At the r2SCAN-D4//PBE0-D3(BJ) level, the gas-phase reaction Si(SiH3)F3 → SiF3 + SiH3 shows a BDE at 298 K of 320.5 kJ/mol.